Task: estimate the transition-state theory on optB88-vdW//r2SCAN+rVV10 result for the reaction O-H* + Si(nPr)Cl3 → O-Si(nPr)Cl2* + HCl (Si(nPr)Cl3 = trichloro(propyl)silane) on methylated amorphous SiO2 (a model of SiOCH), with 2.8 Si-CH3 and 1.4 OH per nm² (1.45 nm² cell, gas at 10 Pa) (remark: r2SCAN+rVV10 missed its lab check on sticking probabilities; one patch of a glass that a learned potential made; the slab may have a lower form).
Answer: Arrhenius activation energy referenced to the adsorbed state at 250 °C 1.15 eV, log10 of the surface reaction rate constant relative to the adsorbed state, k in s⁻¹, T = 250 °C -0.1, log10 of the back-reaction rate constant in s⁻¹ at 250 °C -2.7 and log10 of the reaction probability at 250 °C -9.9

Q: What does transition-state theory on rev-vdW-DF2//r2SCAN+rVV10 give for the reaction Mo(CO)6 → Mo(CO)5* + CO at a full inhibitor layer of butyl(dimethylamino)dimethylsilane (bound by SiMe2(nBu)(NMe2) + H* → SiC6H15* + C2H7N; 2.7 per nm²), less one molecule per cell, on a-Al$_2$O$_3$ (7.2 OH/nm²) (in-plane cell area 1.11 nm², pressure of the gas 10 Pa) (remark: not checked against measurements; one patch of a glass that a learned potential made; the reference layer relaxed to a lower form; the slab has a lower form; with estimated vibrations)?
A: The Arrhenius activation energy referenced to the adsorbed state at 250 °C is 1.87 eV, the log10 of the surface reaction rate constant relative to the adsorbed state, k in s⁻¹, T = 250 °C is -5.8, the log10 of the back-reaction rate constant in s⁻¹ at 250 °C is 4.3 and the log10 of the reaction probability at 250 °C is -19.4.

Task: estimate the transition-state theory on r2SCAN+rVV10 result for the reaction C2H5* + H2 → C2H6 + H* at a full inhibitor layer of iodoethane (bound by EtI → C2H5* + I*; 2.7 per nm²) on clean Cu(111) (in-plane cell area 1.48 nm², pressure of the gas 10 Pa) (remark: this method missed its lab check on layers' densities and losses).
Answer: Arrhenius activation energy referenced to the adsorbed state at 250 °C 0.44 eV, log10(A / s⁻¹) for the reaction from the adsorbed state at 250 °C 10.0, log10 of the surface reaction rate constant relative to the adsorbed state, k in s⁻¹, T = 250 °C 5.7, log10 of the back-reaction rate constant in s⁻¹ at 250 °C -4.3, E$_A$ (Arrhenius) for volatile product desorption at 250 °C 0.26 eV and log10 of the prefactor of desorption of the gaseous product in s⁻¹ at 250 °C 13.6

Task: estimate the transition-state theory on rev-vdW-DF2//r2SCAN+rVV10 result for the reaction N-H* + Hf(NEtMe)4 → N-Hf(NEtMe)3* + HNEtMe (Hf(NEtMe)4 = tetrakis(ethylmethylamido)hafnium) at a full inhibitor layer of acetic acid (bound by AcOH + NH2* → C2H3O2* + NH3; 4.3 per nm²), less one molecule per cell, on amorphous Si$_3$N$_4$, surface groups: 4.3 NH$_2$/nm² + 4.3 NH/nm² (in-plane cell area 1.16 nm², pressure of the gas 10 Pa) (remark: not checked against measurements; crowded by its periodic images; its edge-sharing tetrahedra may be unusually reactive; one patch of a glass that a learned potential made; the slab has a lower form; with estimated vibrations).
Answer: Arrhenius activation energy referenced to the adsorbed state at 250 °C 1.28 eV and log10 of the surface reaction rate constant relative to the adsorbed state, k in s⁻¹, T = 250 °C 0.7

Task: estimate the transition-state theory on rev-vdW-DF2//r2SCAN+rVV10 result for the reaction OH* + Hacac → acac* + H2O (Hacac = acetylacetone (enol)) on TiN(111) + 1 ML O (next-layer N sites) + 1/3 ML H (on O) (in-plane cell area 0.93 nm², pressure of the gas 10 Pa) (remark: this method missed its lab check on sticking probabilities; a higher saddle may lie on the way).
Answer: Arrhenius activation energy referenced to the adsorbed state at 250 °C 3.03 eV, log10 of the surface reaction rate constant relative to the adsorbed state, k in s⁻¹, T = 250 °C -15.9, log10 of the back-reaction rate constant in s⁻¹ at 250 °C -6.2 and log10 of the reaction probability at 250 °C -25.7

Q: What does transition-state theory on rev-vdW-DF2//r2SCAN+rVV10 give for the reaction H2 → H* + H* on (2×1) oxygen-covered W(110) surface (½ ML in threefold sites) (in-plane cell area 1.13 nm², pressure of the gas 10 Pa) (remark: r2SCAN+rVV10 missed its lab check on barriers; the saddle may be that of another motion; with estimated vibrations)?
A: The Arrhenius activation energy referenced to the adsorbed state at 250 °C is 0.11 eV, the log10 of the surface reaction rate constant relative to the adsorbed state, k in s⁻¹, T = 250 °C is 9.4, the log10 of the back-reaction rate constant in s⁻¹ at 250 °C is 4.7 and the log10 of the reaction probability at 250 °C is -2.4.

Task: estimate the transition-state theory on r2SCAN+rVV10 result for the reaction O-H* + MoF6 → O-MoF5* + HF (with that O pulled off the surface) on a-HfO$_2$ (6.7 OH/nm²) (in-plane cell area 1.19 nm², pressure of the gas 10 Pa) (remark: this method missed its lab check on sticking probabilities; a higher saddle may lie on the way; a lower path may exist; includes a rearrangement of the surface; one patch of a glass that a learned potential made; other bonds change too; with estimated vibrations).
Answer: Arrhenius activation energy referenced to the adsorbed state at 250 °C 0.98 eV, log10(A / s⁻¹) for the reaction from the adsorbed state at 250 °C 12.3 and log10 of the surface reaction rate constant relative to the adsorbed state, k in s⁻¹, T = 250 °C 2.9

Task: estimate the transition-state theory on HSE06-D3(BJ)//r2SCAN+rVV10 result for the reaction O-H* + Mo(PhEt)2 → O-Mo(PhEt)(PhEt·H)* (Mo(PhEt)2 = bis(ethylbenzene)molybdenum) on a-Ta$_2$O$_5$ (4.7 OH/nm²) (in-plane cell area 1.27 nm², pressure of the gas 10 Pa) (remark: r2SCAN+rVV10 missed its lab check on sticking probabilities; a lower path may exist; crowded by its periodic images; one patch of a glass that a learned potential made; the slab has a lower form).
Answer: Arrhenius activation energy referenced to the adsorbed state at 250 °C 1.33 eV, log10 of the surface reaction rate constant relative to the adsorbed state, k in s⁻¹, T = 250 °C -0.3 and log10 of the one-way (forward) rate per site in s⁻¹ at 250 °C, with no reverse reaction -0.5

Task: estimate the transition-state theory on r2SCAN+rVV10 result for the reaction MoCl5 → MoCl4* + Cl* at a full inhibitor layer of (dimethylamino)trimethylsilane (bound by SiMe3(NMe2) → SiC3H9* + C2H6N*; 1.3 per nm²) on clean TiSi$_2$(001) with the C54 structure (in-plane cell area 1.57 nm², pressure of the gas 10 Pa) (remark: not checked against measurements; from a constrained structure, not a true saddle; the slab has a lower form; with estimated vibrations).
Answer: Arrhenius activation energy referenced to the adsorbed state at 400 °C 1.54 eV, log10(A / s⁻¹) for the reaction from the adsorbed state at 400 °C 13.2, log10 of the surface reaction rate constant relative to the adsorbed state, k in s⁻¹, T = 400 °C 1.7 and log10 of the one-way (forward) rate per site in s⁻¹ at 400 °C, with no reverse reaction 1.6

Q: What does transition-state theory on optB88-vdW//r2SCAN+rVV10 give for the reaction [C5H6O2]H* + Ti(NMe2)4 → [C5H6O2]Ti(NMe2)3* + HNMe2 (Ti(NMe2)4 = tetrakis(dimethylamido)titanium) at a full inhibitor layer of acetylacetone (enol) (bound by Hacac → C5H7O2* + ½ H2; 2.5 per nm²) on bare Ru(0001) (1.57 nm² cell, gas at 10 Pa) (remark: not checked against measurements; with estimated vibrations)?
A: The Arrhenius activation energy referenced to the adsorbed state at 250 °C is 0.50 eV, the log10 of the surface reaction rate constant relative to the adsorbed state, k in s⁻¹, T = 250 °C is 3.3, the log10 of the back-reaction rate constant in s⁻¹ at 250 °C is 6.3 and the log10 of the reaction probability at 250 °C is -5.9.

Task: estimate the transition-state theory on rev-vdW-DF2//r2SCAN+rVV10 result for the reaction Ru(EtCp)2 → C14H17Ru* + H* (by C-H scission; Ru(EtCp)2 = bis(ethylcyclopentadienyl)ruthenium) at a full inhibitor layer of ethanol (bound by EtOH → C2H5O* + ½ H2; 5.9 per nm²) on clean Mo(110) (in-plane cell area 1.54 nm², pressure of the gas 10 Pa) (remark: not checked against measurements; an unconfirmed saddle; with estimated vibrations).
Answer: Arrhenius activation energy referenced to the adsorbed state at 250 °C 1.11 eV, log10 of the surface reaction rate constant relative to the adsorbed state, k in s⁻¹, T = 250 °C 2.2, log10 of the back-reaction rate constant in s⁻¹ at 250 °C 4.1 and log10 of the reaction probability at 250 °C -11.4

Q: What does transition-state theory on r2SCAN+rVV10 give for the reaction Ru(PhEt)(Et-chd) → Ru(PhEt)* + Et-chd (Ru(PhEt)(Et-chd) = (1-ethyl-1,4-cyclohexadiene)(ethylbenzene)ruthenium) on a-TiO$_2$ (4.1 OH/nm²) (in-plane cell area 1.46 nm², pressure of the gas 10 Pa) (remark: this method missed its lab check on sticking probabilities; a higher saddle may lie on the way; a lower path may exist; an upper limit; crowded by its periodic images; its electronic state is in doubt; may be too low, as electrons probably enter the slab's coarsely sampled conduction band; one patch of a glass that a learned potential made)?
A: The Arrhenius activation energy referenced to the adsorbed state at 250 °C is 1.25 eV, the log10(A / s⁻¹) for the reaction from the adsorbed state at 250 °C is 12.8 and the log10 of the surface reaction rate constant relative to the adsorbed state, k in s⁻¹, T = 250 °C is 0.8.